| formula | system | method | remark | result |
|---|---|---|---|---|
| (101̄0)-oriented GaN with one Ga–NH₂ bond per surface Ga and one N–H bond per surface N | etch step *Ga + *NH2 + HF(g) → *Ga-F + NH3(g) (HF turning NH2 into NH3; once the site has reacted with 1 HF), A_cell = 0.99 nm² | r2SCAN+rVV10 | the saddle covers only a later part of the step; the saddle may be that of another motion | zero-point correction to the activation barrier (from the start of the path) -0.07 eV; zero-point correction to the barrier measured from the separated reactants 0.03 eV |
| α-cristobalite SiO2(101) with 2.4 OSiMe3 and 2.4 OH per nm² | C atom (in a molecule with no bond to the surface; bonded to 3 H and C; one of 3 alike) of intact adsorbed (3-aminopropyl)triethoxysilane, coverage 0.61 per nm² | r2SCAN ΔSCF on r2SCAN+rVV10 geometries | its lab check passed, but had no case like this; one of several forms of this termination | C 1s core ionization energy (relative to the vacuum level of the surface with no adsorbate, calibrated using one experimental peak) 290.04 eV |
| non-crystalline In-Zn oxide of metal composition In:Zn = 5:1 | O atom (bonded to 3 In and 1 Zn at 2.02 to 2.19 Å), defect-free, melt-quenched sample 6 | HSE06 on r2SCAN geometries | such values missed their lab check; a learned potential made the glass | C_Q(¹⁷O) -1.80 MHz |
| anatase TiO₂(001) with a terminal hydroxyl coverage of 4.7 OH/nm² | reaction O-Ti(NMe2)3* + O → O-Ti(NMe2)2(NMeCH2)* + OH (hydrogen abstraction by a radical; following O-H* + Ti(NMe2)4 → O-Ti(NMe2)3* + HNMe2; the grafted Ti is bonded to one O of the surface), in-plane supercell area 1.28 nm² | RPBE//r2SCAN+rVV10 | not checked against measurements; its electronic state is in doubt; the starting surface has a lower form | energy of the separated products relative to the separated reactants -1.14 eV |